Simulation summary

1. ScAgAl (P-6m2, no. 187): r2SCAN meta-GGA electric field gradient Vzz at Sc -2.29 ×10²¹ V/m², Sc-site field-gradient asymmetry parameter 0.00, magnitude of e²qQ/h at the Sc site 12.2 MHz, highest Sc NQR frequency 2.61 MHz, electric field gradient Vzz at Ag 12.1 ×10²¹ V/m², Ag-site field-gradient asymmetry parameter 0.00
2. Co2P5O16 (P2/c, no. 13): r²SCAN+U electric field gradient Vzz at Co -2.93 ×10²¹ V/m², Co-site field-gradient asymmetry parameter 0.19, magnitude of e²qQ/h at the Co site 29.8 MHz, highest Co NQR frequency 6.36 MHz
3. FrSbCl4 (C2/m, no. 12): r²SCAN+rVV10 electric field gradient Vzz at Fr 8.69 ×10²¹ V/m², Fr-site field-gradient asymmetry parameter 0.26, electric field gradient Vzz at Sb -13.9 ×10²¹ V/m², Sb-site field-gradient asymmetry parameter 0.07, magnitude of e²qQ/h at the Sb site 183 MHz, highest Sb NQR frequency 54.8 MHz
4. La2Ga2Al (P4/mbm, no. 127): r2SCAN meta-GGA electric field gradient Vzz at La 5.83 ×10²¹ V/m², La-site field-gradient asymmetry parameter 0.57, magnitude of e²qQ/h at the La site 29.0 MHz, highest La NQR frequency 6.00 MHz, electric field gradient Vzz at Ga -7.00 ×10²¹ V/m², Ga-site field-gradient asymmetry parameter 0.67
5. Ni2CoSe6 (C2/m, no. 12): r²SCAN+rVV10 electric field gradient Vzz at Ni 1.32 ×10²¹ V/m², Ni-site field-gradient asymmetry parameter 0.10, magnitude of e²qQ/h at the Ni site 5.15 MHz, highest Ni NQR frequency 2.58 MHz, electric field gradient Vzz at Co 2.80 ×10²¹ V/m², Co-site field-gradient asymmetry parameter 0.09
6. RbC10 (Im-3, no. 204): r2SCAN meta-GGA electric field gradient Vzz at Rb -2.92 ×10²¹ V/m², Rb-site field-gradient asymmetry parameter 0.99, magnitude of e²qQ/h at the Rb site 9.44 MHz, highest Rb NQR frequency 5.44 MHz
7. Sr3Cu4Al4 (I-43m, no. 217): r2SCAN meta-GGA electric field gradient Vzz at Sr -7.65 ×10²¹ V/m², Sr-site field-gradient asymmetry parameter 0.00, magnitude of e²qQ/h at the Sr site 56.4 MHz, highest Sr NQR frequency 9.40 MHz, electric field gradient Vzz at Cu -1.99 ×10²¹ V/m², Cu-site field-gradient asymmetry parameter 0.00
8. Pd7GeAs2 (I4/mmm, no. 139): r2SCAN meta-GGA electric field gradient Vzz at Ge -1.09 ×10²¹ V/m², Ge-site field-gradient asymmetry parameter 0.00, magnitude of e²qQ/h at the Ge site 5.17 MHz, highest Ge NQR frequency 0.861 MHz, electric field gradient Vzz at As -3.39 ×10²¹ V/m², As-site field-gradient asymmetry parameter 0.00
9. FeNiRh4Ga2 (P4/mmm, no. 123): r2SCAN meta-GGA electric field gradient Vzz at Fe -0.46 ×10²¹ V/m², Fe-site field-gradient asymmetry parameter 0.00, electric field gradient Vzz at Ni -6.52 ×10²¹ V/m², Ni-site field-gradient asymmetry parameter 0.00, magnitude of e²qQ/h at the Ni site 25.6 MHz, highest Ni NQR frequency 12.8 MHz
10. CuPtTe4 (P2/m): r²SCAN+rVV10 electric field gradient Vzz at Cu -0.83 ×10²¹ V/m², Cu-site field-gradient asymmetry parameter 0.55, magnitude of e²qQ/h at the Cu site 4.43 MHz, highest Cu NQR frequency 2.32 MHz
11. MnPaBr6 (R-3, no. 148): r²SCAN+U+rVV10 electric field gradient Vzz at Mn -0.108 ×10²¹ V/m², Mn-site field-gradient asymmetry parameter 0.00, magnitude of e²qQ/h at the Mn site 0.860 MHz, highest Mn NQR frequency 0.258 MHz, electric field gradient Vzz at Br 16.1 ×10²¹ V/m², Br-site field-gradient asymmetry parameter 0.39
12. La2PdZn4Ga3 (P-4m2, no. 115): r2SCAN meta-GGA electric field gradient Vzz at La -3.51 ×10²¹ V/m², La-site field-gradient asymmetry parameter 0.94, magnitude of e²qQ/h at the La site 17.5 MHz, highest La NQR frequency 3.39 MHz, electric field gradient Vzz at Pd 9.92 ×10²¹ V/m², Pd-site field-gradient asymmetry parameter 0.00